Computed values

Formula & Space group & System & Method & Cleaving energy [J/m2] \\
\hline
ThSe₂Cl₂ & C2/m, #12 & ultrathin sheet, 1 layer & rVV10 & 0.3 \\
ordered Hf₀.₅Ti₀.₅S₂ & C2/m, #12 & ultrathin sheet, 3 layers & PET-MAD-S 1.6+D3(BJ) (machine-learned potential) & 0.4 \\